DFT results

Within harmonic transition-state theory on rev-vdW-DF2, the reaction SiHF2* → SiHF* + F* on Si/Ti-terminated C54-TiSi2(131) (axes a < b < c) (remark: this method missed its lab check on barriers) is found to have a log10(kf/s⁻¹) at 200 °C of 11.5, a log10(kf/s⁻¹) at 300 °C of 11.7, a log10(kf/s⁻¹) at 400 °C of 11.9 and a base-10 logarithm of the per-site reverse rate constant in s⁻¹ at 300 °C and unit coverages of 7.7.
the gas-phase dissociative electron attachment e⁻ + BMe2(O2CH) → BMe2 + O2CH⁻ was studied in r2SCAN-D4//ωB97X-D3(BJ) (remark: not checked against measurements), where its thermodynamic energy threshold E_thr at 0 K equals 2.04 eV.
an O vacancy with added 2 H near the interface of amorphous HfO2 on amorphous InGaZnO4 (6.3 Å into the amorphous InGaZnO4 from interface 1) was studied in HSE06 (remark: one site in one model; shallow levels aren't counted; the passivant doesn't stay bonded at the defect; a nearby site is lower; a lower state of another sort isn't counted; includes a wider rearrangement of the stack), where its stable charge state at the a-InGaZnO4 VBM equals 4 e and its charge state of lowest formation energy at the conduction band minimum of amorphous InGaZnO4 equals 2 e.
Within scalar-relativistic r2SCAN, an isolated pair of neutral Al and Ni atoms (lowest electronic state found) is found to have an energy of the second-lowest electron configuration found relative to the lowest at r = 0.6 Å of 0.96 eV, an energy of the second-lowest electron configuration found relative to the lowest at r = 0.8 Å of 0.94 eV, an energy of the second-lowest electron configuration found relative to the lowest at r = 0.9 Å of 0.12 eV, an energy of the second-lowest electron configuration found relative to the lowest at r = 1 Å of 0.09 eV, an energy of the second-lowest electron configuration found relative to the lowest at r = 1.1 Å of 0.23 eV and an energy of the second-lowest electron configuration found relative to the lowest at r = 1.2 Å of 0.55 eV.
orthorhombic nickel monosilicide (NiSi) in Pnma, No. 62 (MnP-type, b < a < c, uniaxial tension along [100], all other stress components relaxed) was studied in r²SCAN, where its spacing of the Ni-Ni neighbours stretched most by the load at 0% strain in tension equals 2.644 Å, its spacing of the Ni-Ni neighbours stretched most by the load at 1% strain in tension equals 2.669 Å, its spacing of the Ni-Ni neighbours stretched most by the load at 2.5% strain in tension equals 2.708 Å, its spacing of the Ni-Ni neighbours stretched most by the load at 3.1% strain in tension equals 2.724 Å, its spacing of the Ni-Ni neighbours stretched most by the load at 3.8% strain in tension equals 2.740 Å and its spacing of the Ni-Ni neighbours stretched most by the load at 4.1% strain in tension equals 2.748 Å.
gaseous N2O⁻ (doublet, anion of: nitrous oxide) was studied in ωB97X-D3(BJ) (remark: the ion is at best metastable), where its algebraically smallest Hirshfeld charge of an individual nitrogen atom equals -0.40 e, its maximum Hirshfeld partial charge among the N atoms equals -0.12 e, its net Hirshfeld charge on the O atom equals -0.48 e, its least positive Hirshfeld spin population of any nitrogen atom equals 0.31, its maximum Hirshfeld net spin (α − β) at any one nitrogen centre equals 0.52 and its Hirshfeld spin population on the O atom equals 0.17.
CH3CC* → CH2CC* + H* on Ru(10-15) was studied in harmonic transition-state theory on optB88-vdW//rev-vdW-DF2 (remark: the same calculation in rev-vdW-DF2 missed its lab check on barriers), where its log10(kf/s⁻¹) at 200 °C equals 8.6, its log10(kf/s⁻¹) at 300 °C equals 9.2, its log10(kf/s⁻¹) at 400 °C equals 9.7 and its base-10 logarithm of the per-site reverse rate constant in s⁻¹ at 300 °C and unit coverages equals 7.2.
Within r²SCAN, sulfur at the coincidence-lattice interface of molybdenum (110) with the oxygen-terminated (0001) face of α-quartz SiO2 (solute replacing the most compressed Mo atom, one per 1.19 nm², 17:6 surface-cell coincidence, 4.7° rotation, strain on SiO2 -0.9% and -4.3%) (remark: not checked against measurements; an idealized interface, with no sites tried inside the SiO2; the partner has distorted) is found to have a segregation energy from substitutional solution in bulk molybdenum (negative when the solute is bound) of -2.46 eV.
the gas-phase dissociative ionization e⁻ + AlH3(NH3) → AlH3 + NH3⁺ + 2 e⁻ was studied in PBE0-D3(BJ)//ωB97X-D3(BJ) (remark: not checked against measurements), where its thermodynamic energy threshold E_thr at 0 K equals 11.18 eV.
Within rev-vdW-DF2, the Ga_Al defect 2.1 Å beneath the Al/Ru-terminated (110) surface of RuAl (remark: this method missed its lab check on pure metals) is found to have a substitution energy of Ga for Al (Ga referenced to gas-phase GaH3 minus 3/2 H2, Al to solid Al) of -0.78 eV and an energy change on moving the impurity to this site from an equivalent site 4.2 Å below the surface of 0.01 eV.
gadolinium and gallium co-doped monoclinic ZrO2 (P21/c) on 6.25% and 6.25% of cation sites respectively, with 3.12% of O sites vacant for charge compensation (no applied stress, one SQS realization with cell contents Zr28Gd2Ga2O62) was studied in HSE06 on r2SCAN+rVV10 geometries (remark: not checked against measurements; 4f levels left out), where its ΔE_HOMO relative to the polar Pca2_1 phase, aligned at the anions equals -0.06 eV and its lowest unoccupied level relative to that of the polar Pca21 phase, aligned at the anions equals 0.17 eV.
A vacancy on the Ni sublattice in orthorhombic Al3Ni5 in Cmmm, No. 65 (site multiplicity 4, site symmetry 2mm, a < b) was studied in r²SCAN, where its point-defect relaxation volume from a 128-site supercell calculation equals -3.3 Å^3.
the transition state of the first step of aqueous silicon–nitrogen bond cleavage by H3PO4 in the silicon nitride model compound Si(NHSiH3)F2–NHSiH3 (3 further explicit waters, etchant at 1 mol/L, associative path; at this point: Si-O forms) was studied in B3LYP-D4/C-PCM, where its d(Si–N) for the bond to the leaving group equals 1.695 Å, its imaginary-mode frequency νi (magnitude) equals 93 1/cm, its length of the forming Si–O bond equals 2.364 Å and its angle θ between the incipient bond and the bond to the leaving group (LG) equals 81 deg.
Mg at the Σ5 (001) twist grain boundary in bcc Mo (one solute atom per 0.99 nm²) was studied in r²SCAN (remark: this method missed its lab check), where its impurity segregation energy from substitutional solution in bulk molybdenum, energetically most favourable site (negative if bound) equals -0.34 eV.
a molybdenum adatom on aluminum (111) was studied in r2SCAN+rVV10 (remark: this method missed its lab check on barriers; a lower route may have been missed; functionals disagree on its spin), where its activation energy for adatom exchange with a surface atom equals 0.634 eV.
The reaction GeH4(g) → GeH3* + H* (dissociative adsorption) at the two atoms of one dimer (bare Si and bare Si) on clean Si(001)-2×1 (2.36 nm² cell) was studied in r2SCAN+rVV10, where its R(Ge-Si) in the transition-state geometry, new bond equals 2.97 Å, its R(H-Si) in the transition-state geometry, new bond equals 1.59 Å, its R(Ge-H) in the transition-state geometry, bond broken equals 1.82 Å and its νi(TS), lower bound equals 202 1/cm.